Calculated properties

compound	symmetry	system	functional	remark	result
CuIn	P4/mmm	-	GGA-PBE	-	DOS near EF (about ±0.2 eV) 0.364 states/eV per atom
39R-SiC	R3m, no. 160	+1.5% (0001) biaxial strain	Tersoff (force field)	-	E_strain 8.355 meV atom⁻¹; avg. in-plane stress (+ = tension) 8.384 GPa
ZrSnSe4	P-4m2	-	PW91	doubtful: it includes the strain energy of another functional's geometry	ΔHf -0.65 eV/atom
In2GaAlO6	R3, no. 146	+1.5% (10-10) biaxial strain	GGA-PBEsol	-	unit-cell edge length c 13.96 Å; mass density 6.343 g/cm3; ⟨dNN⟩ 1.982 Å; shortest Al nearest-neighbour distance 1.925 Å; maximum distance from Al to its first-shell neighbors 1.988 Å; strain perpendicular to the (10-10) plane -1.242 %
Mn3Sn	P63/mmc, no. 194	spins antiparallel between neighbouring (0001) planes	GGA-PBE	-	magnetic moment 0.00 μ_B/atom
tetrataenite (NiFe)	-	+1% strain applied along the [001] axis	MACE-MPA-0 (machine-learned potential)	-	min. optical phonon freq. at Γ (imag. as negative) 164.3 cm⁻¹
Ge2STe	Pm	+2% biaxial strain in the (001) plane	GGA-PBE	-	atomic volume 27.0 A^3/atom
PtAg2Au3	P4mm, no. 99	-	LDA	-	ΔHf 0.00 eV/atom
Mo4AlSe8	F-43m, no. 216	-	PW91	-	computed band gap 0.00 eV
Cd2AlO4	Fd-3m	-	PET-OMat-S (machine-learned potential)	-	GH 31.47 GPa; Hill Young's modulus EH 87.35 GPa; Hill-averaged Poisson ratio 0.388; polycrystalline P-wave velocity 5.430 km/s; transverse elastic wave velocity in the polycrystal 2.325 km/s; Debye temperature (elastic) 333.8 K
Sb2SeS2	-	ultrathin sheet	GGA-PBE	-	CBM depth below vacuum 3.68 eV
HgCd3S3Se	P3m1, no. 156	-	PET-OMat-S (machine-learned potential)	-	ΔHf -0.51 eV/atom
Zr2N2O	I4/mmm, no. 139	-	r²SCAN	doubtful	effective mass of electrons 0.37 m0
RbCa2V3O10	P4/mmm	-	r²SCAN	-	maximum local spin moment 0.000 μ_B
LaVMo2	P2/m	-	GGA-PBEsol	-	transverse elastic wave velocity in the polycrystal 1.769 km/s; Debye temperature (elastic) 222.1 K
Al8Se5S3	Pm	+2.4% biaxial strain in the (001) plane	PBE+D3(BJ)	-	atomic volume 24.3 A^3/atom